At the DFT-LDA level, triclinic Mo2O2I7Br [#1] shows a mean atomic volume of 27.7 Å³/atom. At the r²SCAN level, monoclinic Cd2ZnSe3 [#9] shows a mean atomic volume of 26.6 Å³/atom.